Task: estimate the r2SCAN+rVV10 result for an MFM capacitor of tetragonal (P4mm) BaTiO3 (001) with its Ni-terminated NiAl(001) top and bottom electrodes shorted (16 cation planes thick, ending in TiO2 below and BaO above, CsCl-type NiAl strained to fit the film, abrupt single-domain model, polarized toward the top interface, reached by spontaneous reversal from the opposite polarity, planes counted from the interface that the polarization points away from) (remark: not checked against measurements).
Answer: out-of-plane polar cation–anion displacement in cation layer 1 0.12 angstrom, out-of-plane polar cation–anion displacement in cation layer 2 0.11 angstrom, out-of-plane polar cation–anion displacement in cation layer 3 0.14 angstrom, out-of-plane polar cation–anion displacement in cation layer 4 0.12 angstrom, out-of-plane polar cation–anion displacement in cation layer 5 0.14 angstrom and out-of-plane polar cation–anion displacement in cation layer 6 0.12 angstrom

Q: What does r2SCAN+rVV10 give for wurtzite Al0.75Sc0.25N(0001) sandwiched between short-circuited B-terminated TiB2(0001) electrodes (8 cation planes thick, ordered alloy with zigzag chains of the rarer cation, AlB2-type TiB2 strained to fit the film, abrupt single-domain model, planes counted from the interface that the polarization points away from) (remark: not checked against measurements; the electrode is strained by up to 6.8%)?
A: The out-of-plane polar cation–anion displacement in cation layer 1 is 0.51 angstrom, the out-of-plane polar cation–anion displacement in cation layer 2 is 0.59 angstrom, the out-of-plane polar cation–anion displacement in cation layer 3 is 0.58 angstrom, the out-of-plane polar cation–anion displacement in cation layer 4 is 0.58 angstrom, the out-of-plane polar cation–anion displacement in cation layer 5 is 0.58 angstrom and the out-of-plane polar cation–anion displacement in cation layer 6 is 0.58 angstrom.

Q: What does r2SCAN+rVV10 give for the short-circuited Rh/o-Hf0.5Zr0.5O2/Rh heterostructure (polar Pca2_1 phase, all layers (111)-oriented) (6 cation planes thick, ordered alloy, fcc Rh strained to fit the film, abrupt single-domain model, polarization counted from cubic fluorite, polarized from bottom to top, with one O vacancy in the outermost layer at the top interface, one per 45 Å², neutral cell, planes counted from the interface that the polarization points away from) (remark: not checked against measurements)?
A: The out-of-plane polar cation–anion displacement in cation layer 1 is 0.14 angstrom, the out-of-plane polar cation–anion displacement in cation layer 2 is 0.17 angstrom, the out-of-plane polar cation–anion displacement in cation layer 3 is 0.17 angstrom, the out-of-plane polar cation–anion displacement in cation layer 4 is 0.17 angstrom, the out-of-plane polar cation–anion displacement in cation layer 5 is 0.17 angstrom and the out-of-plane polar cation–anion displacement in cation layer 6 is 0.22 angstrom.

Q: What does r2SCAN+rVV10 give for a shorted capacitor of tetragonal (P4mm) BaTiO3 (001) between O-ended RuO2(110) electrodes (11 cation planes thick, ending in BaO, rutile RuO2 strained to fit the film, single domain, planes counted from the interface that the polarization points away from) (remark: not checked against measurements; an interface reacted)?
A: The out-of-plane polar cation–anion displacement in cation layer 1 is 0.50 angstrom, the out-of-plane polar cation–anion displacement in cation layer 2 is 0.18 angstrom, the out-of-plane polar cation–anion displacement in cation layer 3 is 0.05 angstrom, the out-of-plane polar cation–anion displacement in cation layer 4 is 0.10 angstrom, the out-of-plane polar cation–anion displacement in cation layer 5 is 0.08 angstrom and the out-of-plane polar cation–anion displacement in cation layer 6 is 0.09 angstrom.

Task: estimate the r2SCAN+rVV10 result for a shorted capacitor of wurtzite AlN (0001) between MoSi2(110) electrodes (8 cation planes thick, tetragonal MoSi2 strained to fit the film, abrupt single-domain model, planes counted from the interface that the polarization points away from) (remark: not checked against measurements; an electrode reconstructed).
Answer: out-of-plane polar cation–anion displacement in cation layer 1 0.57 angstrom, out-of-plane polar cation–anion displacement in cation layer 2 0.59 angstrom, out-of-plane polar cation–anion displacement in cation layer 3 0.59 angstrom, out-of-plane polar cation–anion displacement in cation layer 4 0.59 angstrom, out-of-plane polar cation–anion displacement in cation layer 5 0.59 angstrom and out-of-plane polar cation–anion displacement in cation layer 6 0.59 angstrom

Q: What does r2SCAN+rVV10 give for a short-circuited capacitor of tetragonal P4mm KNbO3(001) with TiC(001) electrodes (17 cation planes thick, ending in NbO2, rock-salt TiC strained to fit the film, abrupt single-domain model, planes counted from the interface that the polarization points away from) (remark: not checked against measurements; the electrode is strained by up to 8.1%)?
A: The out-of-plane polar cation–anion displacement in cation layer 1 is 0.16 angstrom, the out-of-plane polar cation–anion displacement in cation layer 2 is 0.09 angstrom, the out-of-plane polar cation–anion displacement in cation layer 3 is 0.14 angstrom, the out-of-plane polar cation–anion displacement in cation layer 4 is 0.09 angstrom, the out-of-plane polar cation–anion displacement in cation layer 5 is 0.14 angstrom and the out-of-plane polar cation–anion displacement in cation layer 6 is 0.08 angstrom.

Q: What does r2SCAN+rVV10 give for a wurtzite AlN(0001) capacitor with short-circuited Ir(001) electrodes (thickness 8 cation planes, fcc-Ir strained in plane to the ferroelectric, atomically sharp interfaces, monodomain, plane index increasing along P) (remark: not checked against measurements)?
A: The out-of-plane polar cation–anion displacement in cation layer 1 is 0.54 angstrom, the out-of-plane polar cation–anion displacement in cation layer 2 is 0.60 angstrom, the out-of-plane polar cation–anion displacement in cation layer 3 is 0.60 angstrom, the out-of-plane polar cation–anion displacement in cation layer 4 is 0.59 angstrom, the out-of-plane polar cation–anion displacement in cation layer 5 is 0.59 angstrom and the out-of-plane polar cation–anion displacement in cation layer 6 is 0.59 angstrom.

Task: estimate the r2SCAN+rVV10 result for (001)-oriented polar orthorhombic Hf0.5Zr0.5O2 (space group Pca2_1) between short-circuited (110)-oriented molybdenum electrodes (8 cation planes thick, ordered alloy, bcc Mo strained to fit the film, abrupt single-domain model, polarization counted from cubic fluorite, with Nb in place of all the outermost cations and 1/2 O added for each outermost cation at its top interface, polarized away from the top interface, planes counted from the interface that the polarization points away from) (remark: not checked against measurements).
Answer: out-of-plane polar cation–anion displacement in cation layer 1 0.00 angstrom, out-of-plane polar cation–anion displacement in cation layer 2 0.24 angstrom, out-of-plane polar cation–anion displacement in cation layer 3 0.26 angstrom, out-of-plane polar cation–anion displacement in cation layer 4 0.26 angstrom, out-of-plane polar cation–anion displacement in cation layer 5 0.27 angstrom and out-of-plane polar cation–anion displacement in cation layer 6 0.27 angstrom